DFT results

[r2SCAN] CBTS (#152), (101̄1) surface, top layer a half layer of Ba, then S: work function Φ = 3.26 eV
[r2SCAN] CaPd2P2 (I4/mmm), (001) surface, ending in half a plane of P over Ca: work function Φ = 3.62 eV
[r2SCAN] AlCu (#12), (100) surface, top layer Cu, then Al: work function Φ = 4.53 eV
[r2SCAN] ScTiCu4 (P4/mmm), (001) surface, ending in Sc over Cu: work function Φ = 3.64 eV